{"compound": "rocksalt InN", "space_group": "Fm-3m, no. 225", "system": "(001) facet, 9.3-Å-thick slab", "method": "rev-vdW-DF2", "remark": "doubtful", "WF [eV]": 4.48}
{"compound": "theta-Al2O3", "system": "(110) facet, 11.4-Å-thick slab", "method": "GGA-PBE", "ionization potential (IP) [eV]": 6.44}
{"compound": "GaB2P3", "space_group": "I-4m2, no. 119", "system": "Ge replacing P (Ge_P) (next to 2 B), substitution level 1/15", "method": "GGA-PBE", "ΔE_sub [eV]": 1.17}
{"compound": "L10 NiCu", "space_group": "P4/mmm", "method": "GGA-PBEsol", "atomic volume [Å³ per atom]": 10.7}
{"compound": "diamond cubic Si", "space_group": "Fd-3m, no. 227", "system": "(111) facet, 15.8-Å-thick slab passivated with hydrogen", "method": "HSE", "EA [eV]": 3.57}
{"compound": "AlNi", "space_group": "C2/m, no. 12", "method": "MACE-MPA-0 (machine-learned potential)", "formation energy [eV atom⁻¹]": -0.48, "expt.": "AlNi (Pm-3m): formation enthalpy = -118 kJ/mol"}
{"compound": "WSSe", "space_group": "P-3m1, no. 164", "system": "N replacing S (N_S), at a (0001) biaxial strain of +1.5% (ordered structure's axes), site fraction 1/8", "method": "PBE+D3(BJ)", "ΔE_sub [eV]": 1.75}
{"compound": "rhombohedral LaAlO3", "space_group": "R-3c", "system": "Ge substituting for Al, 1 in 8", "method": "GGA-PBEsol", "unit-cell edge length a [Å]": 5.352, "c-axis length [Å]": 13.09, "average distance from the dopant site to its 6 nearest neighbors [Å]": 1.880, "ΔV_atom/V_atom [%]": 0.315}
{"compound": "δ-WN", "system": "(11-20) facet, 7.1-Å-thick slab", "method": "r²SCAN", "WF [eV]": 4.56, "expt.": "WN (phase not stated): work function = 5 eV (capacitor top electrode material)"}
{"compound": "NbMoSe4", "space_group": "P-3m1, no. 164", "system": "neutral vacant Se site (Va_Se) (site 1 of 4), simulation box of 36 atoms", "method": "PBE+D3(BJ)", "average outward relaxation of the first-neighbor shell around the defect [Å]": 0.136, "largest displacement magnitude among host-lattice atoms [Å]": 0.235}
{"compound": "SnSi2Ge3", "space_group": "Imm2", "system": "(010) surface, 6.1 Å film, hydrogen-capped", "method": "LAK", "EA [eV]": 2.97}
{"compound": "HfSnS2Se2", "space_group": "Pm", "system": "sheet, 2 layers", "method": "HSEsol", "remark": "doubtful", "ionization potential (IP) [eV]": 6.29}
{"compound": "Zr2WMoAl12", "space_group": "Pmmm, no. 47", "method": "GGA-PBEsol", "density [g/cm^3]": 5.116, "⟨d_NN⟩ [Å]": 2.723, "unit-cell edge length a [Å]": 3.853, "lattice parameter b [Å]": 7.702, "c-axis length [Å]": 8.599, "average distance from Zr to its 12 nearest neighbors [Å]": 2.864}
{"compound": "ordered Mg0.5Zn0.5O", "space_group": "P3m1, no. 156", "system": "Cu replacing Mg (Cu_Mg), substitution level 1/9", "method": "r²SCAN", "net μ_spin per cell [μ_B]": 1, "maximum local spin moment [μ_B]": 0.671}
{"compound": "Si6Ge5Sn", "space_group": "P3m1, no. 156", "method": "GGA-PBE", "formation energy [eV atom⁻¹]": 0.07}
{"compound": "InGa2N3", "space_group": "P3m1, no. 156", "system": "Ge replacing Ga (Ge_Ga) (site 4 of 4), 25% Ge-doped", "method": "HSEsol", "calculated largest spacing between adjacent energy levels near the Fermi level [eV]": 0.383, "calculated gap between the highest occupied and lowest unoccupied levels [eV]": 0.000}
{"compound": "NbWMo2S8", "space_group": "Pmm2, no. 25", "method": "GFN1-xTB (tight binding)", "calculated VBM–CBM gap [eV]": 0.00}
{"compound": "In3Al2GaP3As3", "space_group": "Cm, no. 8", "system": "(010) facet, 6.1-Å-thick slab", "method": "PBE0@PBE", "ionization potential (IP) [eV]": 5.93}
{"compound": "ZrO2", "space_group": "P42/nmc", "method": "GGA-PBEsol", "remark": "doubtful: it includes the strain energy of another functional's geometry", "formation energy [eV atom⁻¹]": -3.52, "expt.": "ZrO2 (monoclinic, P21/c): formation enthalpy = -263.1 kcal/mol (298 K)"}
{"compound": "ordered Mg0.2Zn0.8S", "space_group": "I-4, no. 82", "system": "(100) facet, 17.1-Å-thick slab", "method": "PBEsol+D3", "ionization potential (IP) [eV]": 5.89}
{"compound": "Cu2ReBr6", "space_group": "R-3", "system": "sheet, 2 layers", "method": "rev-vdW-DF2", "net magnetic moment μ [μ_B/atom]": 0.33}
{"compound": "Ni3Pb2S2", "space_group": "R-3m, no. 166", "method": "GGA-PBE", "unit-cell edge length a [Å]": 5.694, "c-axis length [Å]": 13.77, "density [g/cm^3]": 8.431, "⟨d_NN⟩ [Å]": 2.369, "average distance from Pb to its 6 nearest neighbors [Å]": 2.835, "expt.": "a = 5.576, c = 13.658 Å (β, shandite, 298 K, natural specimen, X-ray diffraction), density = 8.87 g/cm³ (shandite, calculated from X-ray cell)"}
{"compound": "BeTa2", "space_group": "I4/mcm, no. 140", "method": "GGA-PBEsol", "unit-cell edge length a [Å]": 5.989, "c-axis length [Å]": 4.840, "density [g/cm^3]": 14.19, "⟨d_NN⟩ [Å]": 2.509, "minimum interatomic distance [Å]": 2.420, "expt.": "a = 5.997, c = 4.892 Å (CuAl2 type)"}
{"compound": "epsilon-Cu3Sn", "space_group": "Pmmn, no. 59", "system": "(100) facet, 4.3-Å-thick slab", "method": "WC", "WF [eV]": 4.50}